tetragonal Ba2SrB18 (P4/mmm, tetragonal), H interstitial | DFT-r2SCAN | binding energy of one added H atom -1.20 eV | volume that one added H atom takes up 1.1 Å³ | change of the cell's net moment with one H atom added 0.00 μB
monoclinic AgMnF4 (P2_1/c, monoclinic) | DFT-HSE06 (remark: relaxed again to a c axis 9% longer than its try's) | bulk modulus in HSE06 46 GPa | shear modulus in HSE06 17 GPa | Young's modulus in HSE06 44 GPa